Calculated properties

aqueous conversion of [ScF3(OH)(H2O)2]⁻ (distorted octahedral, singlet) to [ScF3(OH)(H2O)]⁻ (trigonal bipyramidal, singlet), balanced by liquid water; PBE0-D3(BJ)/SMD//B3LYP-D4 with no outer waters (remark: not checked against measurements); standard Gibbs energy change (ΔG°, 25 °C): 0.0 kJ mol⁻¹
aqueous conversion of [Si(C3H2O4)2(OH)2]²⁻ (octahedral, singlet, ligand bound by 4 carboxyl O) to [Si(C3H2O4)(C3H3O4)(OH)3]²⁻ (trigonal bipyramidal, singlet, ligand bound by 2 carboxyl O, protonated at carboxyl O), balanced by liquid water; ligand, in any protonation state: malonate; r²SCAN-D4/SMD//B3LYP-D4 with no outer waters (remark: not checked against measurements); standard Gibbs energy change (ΔG°, 25 °C): 8.9 kJ mol⁻¹
aqueous conversion of [Sn(C6H5O7)(OH)2(H2O)]⁻ (octahedral, singlet, ligand bound by 1 alcohol O and 2 carboxyl O, protonated at carboxyl O) to [Sn(C6H6O7)(OH)3(H2O)]⁻ (octahedral, singlet, ligand bound by 1 alcohol O and 1 carboxyl O, protonated at carboxyl O ×2), balanced by liquid water; ligand, in any protonation state: citrate; ωB97M-V/SMD//B3LYP-D4 with no outer waters (remark: not checked against measurements); standard Gibbs energy change (ΔG°, 25 °C): 31.6 kJ mol⁻¹
aqueous conversion of [Hf(C2H3O2)2(H2O)4]²⁺ (dodecahedral, singlet, ligand bound by 4 carboxyl O) to [Hf(C2H3O2)2(H2O)6]²⁺ (dodecahedral, singlet, ligand bound by 2 carboxyl O), balanced by liquid water; ligand, in any protonation state: acetate; LC-ωPBE-D3(BJ)/SMD//B3LYP-D4 with no outer waters (remark: not checked against measurements); standard Gibbs energy change (ΔG°, 25 °C): 34.0 kJ mol⁻¹
aqueous conversion of [Cd(C6H6O7)(H2O)3] (octahedral, singlet, ligand bound by 1 alcohol OH and 2 carboxyl O, protonated at carboxyl O and coordinated alcohol O) to [Cd(C6H6O7)(H2O)5] (octahedral, singlet, ligand bound by 1 carboxyl O, protonated at alcohol O and carboxyl O), balanced by liquid water; ligand, in any protonation state: citrate; ωB97M-V/SMD//B3LYP-D4 with 12 explicit outer waters and a learned potential's vibrations (remark: not checked against measurements; unsure by about 10 kJ/mol); standard Gibbs energy change (ΔG°, 25 °C): 12.0 kJ mol⁻¹
aqueous conversion of [TiF2(OH)(H2O)3] (octahedral, doublet) to [TiF2(OH)(H2O)2] (trigonal bipyramidal, doublet), balanced by liquid water; ωB97M-V/SMD//B3LYP-D4 with no outer waters (remark: not checked against measurements); standard Gibbs energy change (ΔG°, 25 °C): 10.8 kJ mol⁻¹
aqueous conversion of [Sb(C3H2O4)(OH)4]⁻ (octahedral, singlet, ligand bound by 2 carboxyl O) to [Sb(C3H3O4)(OH)5]⁻ (octahedral, singlet, ligand bound by 1 carboxyl O, protonated at carboxyl O), balanced by liquid water; ligand, in any protonation state: malonate; PBE0-D3(BJ)/SMD//B3LYP-D4 with no outer waters (remark: not checked against measurements); standard Gibbs energy change (ΔG°, 25 °C): 15.1 kJ mol⁻¹
aqueous conversion of [Sc(C6H4O2)(H2O)4]⁺ (octahedral, singlet, ligand bound by 2 phenolic O) to [Sc(C6H5O2)(OH)(H2O)3]⁺ (octahedral, singlet, ligand bound by 1 phenolic O and 1 phenolic OH, protonated at coordinated phenolic O), balanced by liquid water; ligand, in any protonation state: catecholate; r²SCAN-D4/SMD//B3LYP-D4 with no outer waters (remark: not checked against measurements); standard Gibbs energy change (ΔG°, 25 °C): 18.2 kJ mol⁻¹
the aqueous conversion of [Ga(C3H4N2)2(OH)(H2O)3]²⁺ (octahedral, singlet, ligand bound by 2 ring N, protonated at ring N ×2) to [Ga(C3H4N2)2(OH)(H2O)]²⁺ (tetrahedral, singlet, ligand bound by 2 ring N, protonated at ring N ×2), balanced by liquid water; ligand, in any protonation state: imidazole; PBE0-D3(BJ)/SMD//B3LYP-D4 with no outer waters (remark: not checked against measurements); standard Gibbs energy change (ΔG°, 25 °C): 1.7 kJ mol⁻¹
aqueous conversion of [In(C3H4N2)2(OH)(H2O)3]²⁺ (octahedral, singlet, ligand bound by 2 ring N, protonated at ring N ×2) to [In(C3H4N2)2(OH)(H2O)4]²⁺ (pentagonal bipyramidal, singlet, ligand bound by 2 ring N, protonated at ring N ×2), balanced by liquid water; ligand, in any protonation state: pyrazole; r²SCAN-D4/SMD//B3LYP-D4 with no outer waters (remark: not checked against measurements); standard Gibbs energy change (ΔG°, 25 °C): 16.7 kJ mol⁻¹
aqueous conversion of [Sn(C3H3O4)(H2O)3]⁺ (distorted seesaw, singlet, ligand bound by 1 carboxyl O, protonated at carboxyl O) to [Sn(C3H3O4)(H2O)2]⁺ (seesaw, singlet, ligand bound by 2 carboxyl O, protonated at carboxyl O), balanced by liquid water; ligand, in any protonation state: malonate; LC-ωPBE-D3(BJ)/SMD//B3LYP-D4 with no outer waters (remark: not checked against measurements); standard Gibbs energy change (ΔG°, 25 °C): 3.4 kJ mol⁻¹
aqueous conversion of [Mn(C2H4NO2)(OH)(H2O)3] (distorted octahedral, sextet, ligand bound by 1 amine N and 1 carboxyl O) to [Mn(C2H4NO2)(OH)(H2O)2] (trigonal bipyramidal, sextet, ligand bound by 1 amine N and 1 carboxyl O), balanced by liquid water; ligand, in any protonation state: glycinate; LC-ωPBE-D3(BJ)/SMD//B3LYP-D4 with no outer waters (remark: not checked against measurements); standard Gibbs energy change (ΔG°, 25 °C): -8.0 kJ mol⁻¹
aqueous conversion of [WO3(C3H4O3)]²⁻ (distorted trigonal bipyramidal, singlet, ligand bound by 1 alcohol O and 1 carboxyl O) to [WO2(C3H4O3)(OH)2]²⁻ (octahedral, singlet, ligand bound by 1 alcohol O and 1 carboxyl O), balanced by liquid water; ligand, in any protonation state: L-lactate; ωB97M-V/SMD//B3LYP-D4 with no outer waters (remark: not checked against measurements); standard Gibbs energy change (ΔG°, 25 °C): 13.0 kJ mol⁻¹
aqueous conversion of [WO2(H2PO4)2(OH)(H2O)]⁻ (distorted octahedral, singlet, ligand bound by 2 phosphoryl O, protonated at phosphoryl O ×4) to [WO(HPO4)(H2PO4)(OH)2]⁻ (octahedral, singlet, ligand bound by 3 phosphoryl O, protonated at phosphoryl O ×3), balanced by liquid water; ligand, in any protonation state: phosphate; ωB97M-V/SMD//B3LYP-D4 with no outer waters (remark: not checked against measurements); standard Gibbs energy change (ΔG°, 25 °C): 24.5 kJ mol⁻¹
aqueous conversion of [Sn(H3SiO4)2(H2O)2] (seesaw, singlet, ligand bound by 2 O, protonated at O ×6) to [Sn(H3SiO4)2(H2O)] (trigonal pyramidal, singlet, ligand bound by 2 O, protonated at O ×6), balanced by liquid water; ligand, in any protonation state: silicate; ωB97M-V/SMD//B3LYP-D4 with 12 explicit outer waters and a learned potential's vibrations (remark: not checked against measurements; unsure by about 10 kJ/mol); standard Gibbs energy change (ΔG°, 25 °C): 21.0 kJ mol⁻¹
the aqueous conversion of [Cu(C2H3O2)3(H2O)2]⁻ (square pyramidal, doublet, ligand bound by 3 carboxyl O) to [Cu(C2H3O2)3(H2O)]⁻ (square pyramidal, doublet, ligand bound by 4 carboxyl O), balanced by liquid water; ligand, in any protonation state: acetate; r²SCAN-D4/SMD//B3LYP-D4 with no outer waters (remark: not checked against measurements); standard Gibbs energy change (ΔG°, 25 °C): -1.4 kJ mol⁻¹
aqueous conversion of [Co(C2H4NO2)3]⁻ (octahedral, quartet, ligand bound by 3 amine N and 3 carboxyl O) to [Co(C2H4NO2)3]⁻ (square pyramidal, doublet, ligand bound by 3 amine N and 2 carboxyl O), ligand, in any protonation state: glycinate; PBE0-D3(BJ)/SMD//B3LYP-D4 with no outer waters (remark: not checked against measurements); standard Gibbs energy change (ΔG°, 25 °C): 72.1 kJ mol⁻¹
aqueous conversion of [CeF2(OH)(H2O)4]⁺ (capped trigonal prismatic, singlet) to [CeF2(OH)(H2O)3]⁺ (octahedral, singlet), balanced by liquid water; ωB97M-V/SMD//B3LYP-D4 with 12 explicit outer waters and a learned potential's vibrations (remark: not checked against measurements; unsure by about 10 kJ/mol); standard Gibbs energy change (ΔG°, 25 °C): 16.0 kJ mol⁻¹
aqueous conversion of [Zr(C6H12NO3)(OH)(H2O)] (distorted octahedral, singlet, ligand bound by 3 alcohol O and 1 amine N) to [Zr(C6H13NO3)(OH)2] (octahedral, singlet, ligand bound by 2 alcohol O, 1 alcohol OH and 1 amine N, protonated at coordinated alcohol O), balanced by liquid water; ligand, in any protonation state: triethanolamine; r²SCAN-D4/SMD//B3LYP-D4 with no outer waters (remark: not checked against measurements); standard Gibbs energy change (ΔG°, 25 °C): -7.1 kJ mol⁻¹
the aqueous conversion of [WO2(C2H2O3)(OH)]⁻ (distorted square pyramidal, singlet, ligand bound by 1 alcohol O and 1 carboxyl O) to [WO2(C2H2O3)(OH)(H2O)]⁻ (octahedral, singlet, ligand bound by 1 alcohol O and 1 carboxyl O), balanced by liquid water; ligand, in any protonation state: glycolate; LC-ωPBE-D3(BJ)/SMD//B3LYP-D4 with no outer waters (remark: not checked against measurements); standard Gibbs energy change (ΔG°, 25 °C): 17.8 kJ mol⁻¹
aqueous conversion of [La(C2H3O2)2(H2O)5]⁺ (distorted capped square antiprismatic, singlet, ligand bound by 4 carboxyl O) to [La(C2H3O2)2(H2O)6]⁺ (capped square antiprismatic, singlet, ligand bound by 3 carboxyl O), balanced by liquid water; ligand, in any protonation state: acetate; r²SCAN-D4/SMD//B3LYP-D4 with no outer waters (remark: not checked against measurements); standard Gibbs energy change (ΔG°, 25 °C): 2.6 kJ mol⁻¹
the aqueous conversion of [Bi(C2H3O2)2(H2O)5]⁺ (distorted dodecahedral, singlet, ligand bound by 3 carboxyl O) to [Bi(C2H3O2)2(H2O)4]⁺ (dodecahedral, singlet, ligand bound by 4 carboxyl O), balanced by liquid water; ligand, in any protonation state: acetate; LC-ωPBE-D3(BJ)/SMD//B3LYP-D4 with no outer waters (remark: not checked against measurements); standard Gibbs energy change (ΔG°, 25 °C): -17.1 kJ mol⁻¹
aqueous conversion of [Zr(C4H5NO4)(OH)2(H2O)2] (pentagonal bipyramidal, singlet, ligand bound by 1 amine N and 2 carboxyl O) to [Zr(C4H5NO4)(OH)2(H2O)3] (dodecahedral, singlet, ligand bound by 1 amine N and 2 carboxyl O), balanced by liquid water; ligand, in any protonation state: iminodiacetate; r²SCAN-D4/SMD//B3LYP-D4 with no outer waters (remark: not checked against measurements); standard Gibbs energy change (ΔG°, 25 °C): 18.6 kJ mol⁻¹
the aqueous conversion of [Cu(NH3)5(H2O)]³⁺ (octahedral, triplet) to [Cu(NH3)5]³⁺ (square pyramidal, singlet), balanced by liquid water; ωB97M-V/SMD//B3LYP-D4 with no outer waters (remark: not checked against measurements); standard Gibbs energy change (ΔG°, 25 °C): 11.4 kJ mol⁻¹